Simulation summary

| Compound | System | Theory | Remark | Total electron-impact ionization cross section at 8 eV [Å²] | Total electron-impact ionization cross section at 10 eV [Å²] | Total electron-impact ionization cross section at 12 eV [Å²] | Total electron-impact ionization cross section at 15 eV [Å²] | Total electron-impact ionization cross section at 20 eV [Å²] | Total electron-impact ionization cross section at 30 eV [Å²] |
|---|---|---|---|---|---|---|---|---|---|
| gaseous InHMe | name: hydrido(methyl)indium | binary-encounter-Bethe (BEB) theory on Hartree-Fock orbitals with an ωB97M-V threshold | not checked against measurements | 0.169 | 0.598 | 1.18 | 2.10 | 3.91 | 6.03 |